First-principles data

tetragonal InRh3 (No. 139) was studied in DFT-r2SCAN, where its average volume per atom equals 15.1 Å³ per atom.

Within MACE-MPA-0 (machine-learned potential), Ga2AsSb (P3m1) (-1.2% uniaxial strain along [11-20]) (remark: without LO-TO splitting) is found to have a top zone-centre optical mode of 234 1/cm.

trigonal CMo2 (No. 164) (+1.5% biaxial strain in (10-10), no Poisson relaxation) was studied in DFT-HSE06 (remark: without LO-TO splitting), where its top zone-centre optical mode equals 620 1/cm.

tetragonal GeLaPd (No. 109) was studied in PET-OMat-S (machine-learned potential), where its lowest q = 0 optical phonon frequency ν_opt (minus sign if imaginary) equals 52.98 1/cm.

Within DFT-PBEsol, rhombohedral Sc2SiTe (No. 166) (remark: doubtful: it relaxed to a cell whose proportions differ from the given one's by over 8%) is found to have an electronic DOS in a window of about ±0.4 eV centered on the Fermi energy of 0.274 states/eV per atom.

Within DFT-r2SCAN, monoclinic AsCdGeSb (No. 9) (biaxially strained by +1% in the (100) plane) is found to have a lowest q = 0 optical phonon frequency ν_opt (minus sign if imaginary) of 41.92 1/cm.

Within MS1, trigonal CaMg5P4 (No. 164) is found to have a reciprocal of the direction-averaged inverse hole effective mass of 0.382 m0.

tetragonal Ag2PdPt (No. 123) was studied in HSEsol, where its electronic DOS in a window of about ±0.2 eV centered on the Fermi energy equals 0.274 states/eV per atom and its mean carrier speed at the Fermi energy equals 11.80 10⁵ m/s.

Within DFT-r2SCAN, tetragonal ordered K0.5Na1.5S (No. 115) (remark: doubtful) is found to have a reciprocal of the direction-averaged inverse hole effective mass of 4.619 m0.

Within TM, rhombohedral AsCdNU (No. 166) is found to have an electronic DOS in a window of about ±0.2 eV centered on the Fermi energy of 0.953 states/eV per atom, a near-E_F spin polarization of 83.72 % and a maximum local spin moment of 1.120 μ_B.

trigonal AgAu2In2 (No. 164) was studied in DFT-r2SCAN, where its mass density equals 11.45 g/cm3, its mean NN distance equals 2.781 Å, its unit-cell edge length a equals 4.667 Å, its unit-cell edge length c equals 5.623 Å and its mean Ag-site bond distance (CN = 6) equals 2.887 Å.

Zr2CO (R-3m) was studied in DFT-PBEsol, where its compression modulus equals 216 GPa.

hexagonal CoRuTa (No. 194) (uniaxial [0001] strain of +3%) was studied in DFT-r2SCAN (remark: without LO-TO splitting), where its top zone-centre optical mode equals 260 1/cm.

Within DFT-r2SCAN, monoclinic Al2SSe2 (No. 9) is found to have an effective mass of electrons of 0.27 m0.

monoclinic Mn6SSe2Te3 (No. 6) was studied in PBEsol+SOC (remark: not the ground state), where its electronic DOS in a window of about ±0.4 eV centered on the Fermi energy equals 0.549 states/eV per atom, its maximum local spin moment equals 4.352 μ_B and its highest atom-resolved orbital moment m_L in absolute value equals 0.022 μ_B.

Within HISS, tetragonal NPdSc3 (No. 140) (constrained to the Sc3PdO lattice) is found to have an electronic DOS in a window of about ±0.2 eV centered on the Fermi energy of 0.640 states/eV per atom.

Within DFT-HSE06, monoclinic AgKO2Tl2 (No. 8) (constrained to the KNaTl2O2 lattice) is found to have a calculated lowest direct bandgap of 1.921 eV.

TiRhCu2 (P4/mmm) was studied in DFT-r2SCAN, where its resistivity–mean free path product in the basal plane equals 8.823 10⁻¹⁶ Ω m² and its ρλ figure of merit for c-axis transport equals 19.19 10⁻¹⁶ Ω m².

Within mBEEF, monoclinic I4InK2Na (No. 10) (uniaxial [010] strain of -0.75%) is found to have a calculated E_g of 3.44 eV.

Within PET-OMAD-S (machine-learned potential), rhombohedral ordered In0.2Ga0.6Al0.2P (No. 160) (remark: without LO-TO splitting) is found to have a top zone-centre optical mode of 439 1/cm.

orthorhombic AgAl3Ti2 (No. 65) was studied in AM05 (remark: doubtful: it includes the strain energy of another functional's geometry), where its ΔE_f equals -0.35 eV atom⁻¹.

GaAl4N2Sb3 (I-4m2) was studied in DFT-r2SCAN, where its mass density equals 4.874 g/cm3, its mean NN distance equals 2.227 Å, its unit-cell edge length a equals 3.666 Å, its unit-cell edge length c equals 28.94 Å and its mean Sb-site bond distance (CN = 4) equals 2.643 Å.

rhombohedral As2Au6O6SSe (No. 146) was studied in DFT-PBEsol, where its average volume per atom equals 18.7 Å³ per atom.

rhombohedral AlCZr2 (No. 160) was studied in DFT-r2SCAN, where its average volume per atom equals 17.4 Å³ per atom.